Simulation summary

| Compound | Symmetry | Functional | Magnetic moment per atom [μ_B/atom] |
|---|---|---|---|
| PtPdCo2 | C2/m | WC | 1.09 |
| FeCoF4 | Cmmm | HSEsol | 0.17 |